First-principles data

Calculations on one Sn atom replacing one Si atom 2.7 Å under the Si-terminated (011) face of IrSi (axes b < a < c) with rev-vdW-DF2 (remark: this method missed its lab check on pure metals; reference state: a whole plane shifted sideways, so it may depend on the slab's size) yield a segregation energy (from the like site 4.5 Å deep, negative if this site is favored) of -0.04 eV.
With RPBE, we obtain for a single Ru adatom on Co(0001) with Sb in a quarter of its top layer (remark: the adatom is metastable, as it's lower once it enters or rearranges the surface; the added element's arrangement is assumed) a distance to the nearest Co atom (at its lowest site) of 2.42 Å, a height above the clean surface's outermost atom (at its lowest site) of 0.96 Å, a Bader charge (at its lowest site) of -0.11 e and a magnitude of its Hirshfeld spin moment (at its lowest site) of 1.91 μB.